First-principles data

Q: What does HSE06-D3(BJ)//r2SCAN+rVV10 give for the etch step (*N)2(*NH)Si(NH2) + HF(g) + NH3(g) → (*N)(*NH)SiF(NH2) + *NH + NH3(g) (HF breaking the Si-N back bond (to *N), with NH3 as the proton's relay) on amorphous Si₃N₄ functionalized with NH₂ (4.3/nm²) and NH (4.3/nm²) (Si center with Si-N distances of 1.71, 1.71, 1.81 and 1.85 Å before reaction, 1.81 Å bond cleaved, 1.16 nm² simulation cell) (remark: not checked against measurements; a proton is already shared or passed in the adsorbed state; one patch of a glass that a learned potential made; one site of one small amorphous model; the surface is metastable, as it has a lower form)?
A: The coadsorption energy E_coads of both reactant molecules (negative = bound) is -1.60 eV.

Q: What does HSE06-D3(BJ)//r2SCAN+rVV10 with a ωB97M-V cluster correction give for the etch step (*Ge)2(*GeH)Ge(OH) + H2O(g) + H2O(g) → (*Ge)2Ge(OH)2 + *GeH2 + H2O(g) (H2O breaking the Ge-Ge dimer bond, with a second H2O as the proton's relay) on (2×1) Ge(100) with one hydrogen atom chemisorbed on each atom of the surface dimers (computational cell spanning 1.28 nm² in the surface plane) (remark: not checked against measurements)?
A: The coadsorption energy E_coads of both reactant molecules (negative = bound) is -0.87 eV, the ΔE (separated reactants → separated products) is -0.27 eV, the ΔE (separated reactants → adsorbed products) is -0.60 eV and the desorption energy of the gas-phase product is 0.34 eV.

Q: What does r2SCAN+rVV10 give for the etch step (*Ge)(*Si)(*SiH)Ge(OH) + H2O(g) + H2O(g) → (*Ge)(*Si)Ge(OH)2 + *SiH2 + H2O(g) (H2O breaking the Ge-Si dimer bond, with a second H2O as the proton's relay) on H-terminated Si₀.₅Ge₀.₅(100)-(2×1) with one H per dimer atom (Ge bound before reaction to one O (1.81 Å), two Si (2.40 and 2.48 Å) and another Ge (2.45 Å), of which the 2.48 Å bond breaks, 1.22 nm² in-plane cell) (remark: not checked against measurements; one random arrangement of the alloy)?
A: The coadsorption energy E_coads of both reactant molecules (negative = bound) is -1.03 eV, the ΔE (separated reactants → separated products) is -0.40 eV, the ΔE (separated reactants → adsorbed products) is -0.81 eV and the desorption energy of the gas-phase product is 0.41 eV.

Task: estimate the RPBE//r2SCAN+rVV10 result for the etch step (*O)3SiF + HF(g) + NH3(g) → (*O)2SiF2 + *OH + NH3(g) (HF breaking the Si-O back bond, with NH3 as the proton's relay) on non-crystalline SiO₂ with free OH at an areal density of 1.4 nm⁻² (Si center, neighbors before reaction F (1.58 Å), O (1.62 Å), O (1.64 Å) and O (1.66 Å), scission of the 1.66 Å bond, 1.45 nm² cell) (remark: not checked against measurements; one patch of a glass that a learned potential made; one site of one small amorphous model; the surface is metastable, as it has a lower form).
Answer: coadsorption energy E_coads of both reactant molecules (negative = bound) -0.53 eV, ΔE_rxn (separated reactants → separated products, best site found) -1.38 eV and ΔE (separated reactants → adsorbed products) -1.47 eV

Task: estimate the rev-vdW-DF2//r2SCAN+rVV10 result for the etch step (*Si)2(*SiH)Si(NH2) + HF(g) + HF(g) → (*Si)(*SiH)SiF(NH2) + *SiH + HF(g) (HF breaking the Si-Si back bond, with a second HF as the proton's relay) on Si(100)-(2×1), with one NH2 and one H on each dimer, and every NH2 on the same side of the row (1.18 nm² cell) (remark: not checked against measurements).
Answer: coadsorption energy E_coads of both reactant molecules (negative = bound) -1.64 eV, ΔE (separated reactants → separated products) -0.65 eV, ΔE_rxn (separated reactants → separated products, best site found) -0.81 eV and ΔE (separated reactants → adsorbed products) -1.01 eV

Q: What does RPBE//r2SCAN+rVV10 give for the etch step *Ga + *NH + HF(g) + H2O(g) → *Ga-F + *NH-H + H2O(g) (HF splitting its H-F bond over Ga and NH, with H2O as the proton's relay) on OH- and H-covered (101̄0) face of GaN (one OH on each topmost gallium, one H on each topmost nitrogen) (computational cell spanning 0.99 nm² in the surface plane) (remark: not checked against measurements)?
A: The coadsorption energy E_coads of both reactant molecules (negative = bound) is -0.44 eV.

Q: What does HSE06-D3(BJ)//r2SCAN+rVV10 give for the etch step *InF2 + *O + HF(g) + H2O(g) → *InF2-F + *O-H + H2O(g) (HF splitting its H-F bond over InF2 and O, with H2O as the proton's relay) on fluorinated bixbyite In₂O₃(111) slab with a bridging F surface density of 3.4 nm⁻² (computational cell spanning 1.78 nm² in the surface plane) (remark: not checked against measurements)?
A: The coadsorption energy E_coads of both reactant molecules (negative = bound) is -1.59 eV, the ΔE (separated reactants → separated products) is -1.02 eV, the ΔE (separated reactants → adsorbed products) is -1.59 eV and the desorption energy of the gas-phase product is 0.57 eV.